Calculated properties

clean (010)-oriented β-Ga<sub>2</sub>O<sub>3</sub> slab, top Ga atom (originally bonded to 3 O) carrying 1 CF3COO (the surface has 1 H on its O atoms), in-plane supercell area: 1.37 nm2 by r²SCAN+rVV10 (remark: the surface is metastable, as it has a lower form) -> Bader charge of the Ga atom 1.96 e, total Bader charge of the ligands -0.70 e, outward displacement of the Ga atom 0.28 Å, length of the Ga atom's shortest bond to the surface 1.76 Å, number of the Ga atom's remaining bonds to the surface 3
amorphous In-Ga-Zn oxide (In:Ga:Zn = 1:1:4), O atom (bonded to 2 Ga and 1 Zn at 1.83 to 1.96 Å), defect-free, quenched sample 2 by LAK on r²SCAN geometries (remark: such values missed their lab check; a learned potential made the glass) -> quadrupole coupling C_Q of ¹⁷O 4.64 MHz
wurtzite ZnO [P63mc], vacancy of Zn next to interstitial H, charge +1, spin 1, about Cs symmetry, nucleus: O with 3 Zn at 1.93 Å and 1 H at 2.20 Å, 3.34 Å from the atom with the most spin by DD-PBE0 on HSE06 geometries -> isotropic ¹⁷O hyperfine coupling a -6.11 MHz, axial ¹⁷O hyperfine coupling b (A∥ = a + 2b) -4.49 MHz, quadrupole coupling eQVzz/h of ¹⁷O 1.26 MHz, net spin on the atom (in its Voronoi cell) 0.066 electrons
Cl monomer on Cu(100) by transition-state theory on RPBE with r²SCAN+rVV10's prefactor (remark: the same calculation in r2SCAN+rVV10 missed its lab check on barriers; only a scale, as the barrier is under 3 kT) -> rate per path of hopping in the easiest direction (25 °C) 1e+12 s⁻¹, rate per path of hopping in the easiest direction (100 °C) 1.1e+12 s⁻¹, rate per path of hopping in the easiest direction (250 °C) 1.1e+12 s⁻¹, rate per path of hopping in the easiest direction (400 °C) 1.1e+12 s⁻¹
gaseous AsH2(OH), name: hydroxyarsine by binary-encounter-Bethe (BEB) theory on Hartree-Fock orbitals with an ωB97M-V threshold (remark: not checked against measurements) -> total electron-impact ionization cross section at 12 eV 0.259 Å², total electron-impact ionization cross section at 15 eV 0.943 Å², total electron-impact ionization cross section at 20 eV 2.31 Å², total electron-impact ionization cross section at 30 eV 4.26 Å², total electron-impact ionization cross section at 50 eV 5.78 Å², total electron-impact ionization cross section at 70 eV 6.09 Å²
amorphous In-Zn oxide (In:Zn = 1:2), In atom (bonded to 5 O; 3.98 Å from the defect) at an O vacancy holding one H (charge +1; as H on metal; the missing O was bonded to 1 In and 3 Zn; nearest metals Zn at 1.6 Å, Zn at 2.3 Å, In at 2.3 Å, Zn at 2.9 Å and Zn at 3.6 Å) by r²SCAN (remark: such values missed their lab check, which had only other elements; a learned potential made the glass; includes a lasting rearrangement of the glass) -> quadrupole coupling C_Q of ¹¹⁵In 202 MHz, field-gradient asymmetry η 0.38
silicon-I, Mn interstitial, charge 0, spin 3/2, about C3v symmetry, nucleus: Si with 4 Si at 2.35 to 2.36 Å, 4.5 Å from the atom with the most spin, mean of 6 alike by HSE06 (remark: the isotropic part lacks core polarization) -> principal ²⁹Si hyperfine value (smallest in size) 5.62 MHz, principal ²⁹Si hyperfine value (middle in size) 6.31 MHz, principal ²⁹Si hyperfine value (largest in size) 6.45 MHz
amorphous InGaZnO<sub>4</sub> quenched at 270 K/ps, O atom (bonded to 2 In and 1 Ga; 2.56 Å from the defect) at an O vacancy holding two H (charge 0; as two H on metals; the missing O was bonded to 2 In and 2 Ga; nearest metals Ga at 1.8 Å, In at 2.1 Å, Ga at 2.4 Å, In at 2.5 Å and In at 3.6 Å) by LAK on r²SCAN geometries (remark: such values missed their lab check; a learned potential made the glass) -> quadrupole coupling C_Q of ¹⁷O 4.87 MHz
Lu- and Ta-codoped o-HfO<sub>2</sub> (Pca2₁), Lu at 3.12% and Ta at 3.12% of the cation sublattice, σ = 0, Hf<sub>30</sub>LuTaO<sub>64</sub> SQS (one configuration), monodomain, direction 1 = longest axis, direction 3 = +P defined from the fluorite structure by PBEsol (remark: not checked against measurements) -> elastic constant C44 90 GPa, elastic constant C55 91 GPa, elastic constant C66 132 GPa
non-crystalline In–Ga–Zn oxide with [In]:[Ga]:[Zn] = 10:1:1, O atom (neighbours In at 2.04 Å (which has 5 O), In at 2.14 Å (5 O), In at 2.17 Å (6 O)), quenched, defect-free, sample ID 4, 1 eV broadening applied, energy calibrant: measured ZnO peak by LAK with a full core hole on r²SCAN geometries (remark: such values missed their lab check; a learned potential made the glass) -> onset of the O K-edge absorption (where the cross-section reaches 0.25 Mb) 530.83 eV, centroid of the O K-edge absorption (over 528 to 548 eV) 538.38 eV, peak energy of the O K-edge absorption (1st of 3 peaks) 532.3 eV, peak energy of the O K-edge absorption (2nd of 3 peaks) 540.7 eV, peak energy of the O K-edge absorption (3rd of 3 peaks) 547.0 eV
clean W(110) surface, reaction HfCl4 → HfCl3* + Cl* at a full inhibitor layer of acetic acid (bound by AcOH → C2H3O2* + ½ H2; 7.4 per nm²), less one molecule per cell,, 1.48 nm² slab cell, gas phase at 10 Pa by transition-state theory on optB88-vdW//r²SCAN+rVV10 (remark: not checked against measurements; the inhibitors move aside, over an unknown barrier; with estimated vibrations) -> log10 of the rate constant of the reaction from the adsorbed state in s⁻¹ (250 °C) -11.7
cleavage of HCN* into CH* and N* on Ru(0001) with 9.8 CH per nm² preadsorbed, periodic surface cell of 1.02 square nanometres by harmonic transition-state theory on r²SCAN+rVV10//rev-vdW-DF2 (remark: the same calculation in rev-vdW-DF2 missed its lab check on clean surfaces' barriers) -> log10 of the forward rate constant in s⁻¹ (200 °C) 4.3, log10 of the forward rate constant in s⁻¹ (300 °C) 5.8, log10 of the forward rate constant in s⁻¹ (400 °C) 6.9, log10 of the backward rate constant in s⁻¹ (300 °C, per site at unit coverages) -0.1
gaseous LuCl, name: lutetium monochloride by ωB97M-V//ωB97X-D3(BJ) -> Lu 6s share of the orbital emptied by vertical ionization 85 %, Lu 5d share of the orbital emptied by vertical ionization 4 %, share of the orbital emptied by vertical ionization that lies outside the free atoms' occupied shells 6 %, root-mean-square radius of the orbital emptied by vertical ionization 2.0 Å
second intermediate species formed when an aqueous HF<sub>2</sub>⁻ ion breaks the silicon–oxygen bond of the SiO<sub>2</sub> model compound Si(OSiH<sub>3</sub>)<sub>3</sub>-OH, 3 further explicit waters, etchant at 1 mol/L, associative path; at this point: adduct by ωB97M-V/SMD//B3LYP-D4 -> Si-O Wiberg bond order (bond to the leaving group) 0.47, intrinsic atomic orbital charge on the central Si 1.90 e, intrinsic atomic orbital charge on the leaving O -0.75 e, Si-F Wiberg bond order (new bond) 0.46
rock-salt magnesium oxide, Ge substituting for Mg, charge-neutral by HSE06 (partly with r²SCAN force constants) + T-matrix (remark: not checked against measurements) -> resonant phonon-scattering frequency 4.4 THz
H-covered Ge(001)-2×1, with its top layer of Si, reaction H* + H* → H2(g) (recombinative desorption) at the two atoms of one dimer (Si-H and Si-H), 2.56 nm² simulation cell by transition-state theory on HSE06-D3(BJ)//r²SCAN+rVV10 with a ωB97M-V cluster correction (remark: r2SCAN+rVV10 missed its lab check on barriers) -> log10 of the rate constant of crossing the barrier in s⁻¹ (300 °C) -10.9, log10 of the rate constant of crossing the barrier in s⁻¹ (400 °C) -7.3, log10 of the rate constant of crossing the barrier in s⁻¹ (500 °C) -4.6